{"formula": "zinc-blende InP", "sg": "F-43m", "case": "O on P's site, net spin 0 μB at charge +1 and 1 μB at charge 0", "xc": "DD-r2SCAN", "remark": "such barriers missed their lab check, and real ones can be far lower", "classical capture barrier from the configuration-coordinate curves (electron capture at charge +1) [eV]": 0.08, "Marcus capture barrier (electron capture at charge +1) [eV]": 0.08, "Marcus capture barrier (hole capture at charge 0) [eV]": 2.26}
{"formula": "the reaction Ru(EtCp)* → Ru* + (EtCp)* on Al-terminated RuAl(100)", "xc": "harmonic transition-state theory on r2SCAN+rVV10//rev-vdW-DF2", "remark": "the same calculation in rev-vdW-DF2 missed its lab check on barriers; no saddle, and the path may rise further", "log10 of the forward rate constant in s⁻¹ (200 °C)": -7.0, "log10 of the forward rate constant in s⁻¹ (300 °C)": -3.4, "log10 of the forward rate constant in s⁻¹ (400 °C)": -1.0, "log10 of the backward rate constant in s⁻¹ (300 °C, per site at unit coverages)": 11.7}
{"formula": "Rh", "sg": "Fm-3m, No. 225", "case": "decohesion at a (111) layer of silicon atoms substituting for rhodium, Si areal density 4.0 nm⁻², i.e. 1 per 4 in-plane primitive cells, uncharged cell, interlayer spacing 2.19 Å at the cut", "xc": "PBEsol on rescaled r2SCAN geometries", "remark": "the same calculation in r2SCAN missed its lab check", "change in the relaxed work of separation per Si atom (its segregation energy from the crystal to the new surface, negative if it embrittles) [eV]": -0.47, "relative change in the relaxed work of separation (from the pure crystal's) [%]": -6.2}
{"formula": "amorphous In-Ga oxide (In:Ga = 1:5)", "case": "defect-free, quenched sample 2", "xc": "r2SCAN ΔSCF", "remark": "such values missed their lab check; a learned potential made the glass", "change in the mean binding-energy difference O 1s less In 3d (relative to crystalline In2O3) [eV]": 0.29, "change in the mean binding-energy difference O 1s less Ga 2p (relative to crystalline β-Ga2O3) [eV]": -0.14}
{"formula": "isolated Cr atom on substrate-free 1T-ZrS2 single layer with a cross-layer S vacancy pair on nearest-neighbour top and bottom sites", "case": "where the atom settles on the sheet", "xc": "r2SCAN+rVV10", "remark": "the spin state depends on the k-mesh", "Hirshfeld moment of Cr [μB]": 4.18, "net spin moment [μB]": 4}
{"formula": "the reaction Ru(CH3C(CH2)CC(CH2)CH3)(EtCp)* → Ru(EtCp)* + CH3C(CH2)CC(CH2)CH3* on Ru(10-11)", "xc": "rev-vdW-DF2", "Ru-C distance in the transition state (breaking bond) [Å]": 2.77, "magnitude of the transition state's imaginary frequency (rigid slab) [cm-1]": 133, "net Bader charge on the adsorbate in the transition state [e]": -0.65, "zero-point correction to the forward barrier [eV]": 0.00}
{"formula": "amorphous In-Ga-Zn oxide (In:Ga:Zn = 10:1:1)", "case": "In atom (with a share of the trapped electrons; neighbours O at 2.20, 2.20, 2.25 and 2.31 Å; nearest metal In at 2.99 Å; 1.68 Å from the defect) at an O vacancy (charge 0; the missing O was bonded to 3 In; nearest metals In at 1.7 Å, In at 2.1 Å, In at 2.1 Å, In at 3.1 Å and In at 3.6 Å)", "xc": "DFT-r2SCAN", "remark": "a learned potential made the glass", "gain of s electrons in the atom's sphere (relative to the same atom without the defect)": 0.14}
{"formula": "a single Ni adatom on bare tetragonal W2N(001), of the β-Mo2N type", "xc": "transition-state theory on RPBE with rev-vdW-DF2's prefactor", "remark": "the same calculation in r2SCAN+rVV10 missed its lab check on barriers; the adatom is metastable, as it's lower once it enters or rearranges the surface; the surface is metastable, as it has a lower form", "rate per path of hopping in the easiest direction (25 °C) [s⁻¹]": 4.9e-06, "rate per path of hopping in the easiest direction (100 °C) [s⁻¹]": 0.017, "rate per path of hopping in the easiest direction (250 °C) [s⁻¹]": 170, "rate per path of hopping in the easiest direction (400 °C) [s⁻¹]": 29000}